ordered YTe0.5Se0.5 (P6_3/mmc) | HSE06 (remark: doubtful: it includes the strain energy of another functional's geometry) | formation energy -1.8 eV per atom
LiBaSr3B3N6 (R-3m) | HSE12s (remark: doubtful: it includes the strain energy of another functional's geometry) | LiSr4B3N6–LiBa4B3N6 mixing energy (Im-3m endmembers as reference) -1.527 meV atom⁻¹
HInO2 (P2_13), neutral H vacancy (V_H), 64-atom cell | PBEsol | net spin magnetic moment per cell 1 Bohr magnetons | maximum local spin moment 0.481 Bohr magnetons
SrAu2SiSe4 (I222), (100)-oriented surface, 9.8 Å film | PBEsol | calculated energy gap 1.4 eV
SrAu2AgZn2 (P-3m1), (11-20) surface, 6.7 Å film | r2SCAN+D4 | vacuum work function 3.7 eV
MgPSe3, Si substituting for P in a sheet, 12.5% Si | HSE03 | ionization energy 6.5 eV
Nb2Zn3Ga (R-3m) | r2SCAN | density of states N(E) averaged over approximately EF ± 0.4 eV 0.406 states/eV per atom
CaGeO3 perovskite (Pnma), Pt-for-Ca substitution (Pt_Ca), 1 in 8 | MACE-MPA-0 (machine-learned potential) | substitution energy E_sub 8.5 eV